Computed values

Ag2In4Ni2Bi3Sb in C2 was studied in HSE06 (remark: doubtful: the cell and its end members may not have kept one structure), where its energy relative to the composition-weighted average of AgIn2NiBi2 and AgIn2NiSb2 in their F222 forms equals -4.751 meV/atom.